DFT results

- a free-standing (101) film of 5 cation layers cut from tetragonal (P42/nmc) Hf0.5Zr0.5O2, indexed on a 3.6 × 3.6 × 5.2 Å cell, Hf and Zr in alternate planes, with 1 × (3 O replaced by 2 N) on each face per 45 Å² cell: LDA on r2SCAN+rVV10 geometries (remark: not checked against measurements; the bare film is only metastable; it may have no barrier to the lower form; only metastable) energy change from the bare film (per 3 O replaced by 2 N, taking up NH3 and giving off H2O, negative if favorable) 5.014 eV
- a free-standing (100) film of 8 cation layers cut from tetragonal (P42/nmc) HfO2, indexed on a 3.6 × 3.6 × 5.2 Å cell, with 1 × (O replaced by NH) on each face per 37 Å² cell: one-shot HSE06 on r2SCAN+rVV10 orbitals and geometries (remark: not checked against measurements; it may have no barrier to the lower form; rough, as the bare film leaves this phase; only metastable) energy change from the bare film (per O replaced by NH, taking up NH3 and giving off H2O, negative if favorable) 1.721 eV
- a free-standing (010) film of 6 cation layers cut from polar orthorhombic (Pca21) ZrO2, polar axis c, with 1 × (O replaced by 2 F) on each face per 27 Å² cell: PBEsol on r2SCAN+rVV10 geometries (remark: not checked against measurements; the bare film is only metastable) energy change from the bare film (per O replaced by 2 F, taking up HF and giving off H2O, negative if favorable) -2.322 eV